Calculated properties

| Crystal | Space group | Case | Theory | Remark | Result |
|---|---|---|---|---|---|
| hexagonal lanthanum platinum arsenide (LaPtAs) | P63/mmc, No. 194 | neutral Pt vacancy (V_Pt), relative to the pure elements, supercell of 24 atoms | optB88-vdW | doubtful: it includes the strain energy of another functional's geometry | E_f 0.96 eV |
| orthorhombic InGa3PSb3 | Amm2, No. 38 | - | r2SCAN+D3(BJ) | - | calculated largest energy gap near the Fermi level 0.364 eV; calculated E_gap (HOMO-LUMO) 0.364 eV |
| Fe2Al3 | I4/mmm | neutral Al-on-Fe antisite, 25-atom cell, Fe-rich | r2SCAN | - | E_f 0.69 eV |
| Nb2Au3 | I4/mmm | - | HSE06 | - | calculated band gap 0.00 eV |
| purple plague (AuAl2) | Fm-3m, No. 225 | Mo substitutional on Au (Mo_Au), doped with 25% molybdenum | SCAN | - | N(E) within ~0.4 eV of E_F 0.437 states/eV per atom |
| trigonal TaPt2S3Se3 | P3m1, No. 156 | neutral Ta vacancy (V_Ta), relative to the pure elements, supercell of 36 atoms | rVV10 | - | E_f 2.67 eV |
| orthorhombic MoPt2 intermetallic | Cmcm, No. 63 | Pb substitutional on Mo (Pb_Mo), substituted fraction x = 1/12 | PBEsol | - | substitutional energy 2.44 eV |
| monoclinic Ag2HgGeS3Se(010) surface | Cm, No. 8 | t_film = 11.9 Å | PET-OMat-S (machine-learned potential) | - | surface energy per unit area 0.24 J/m² |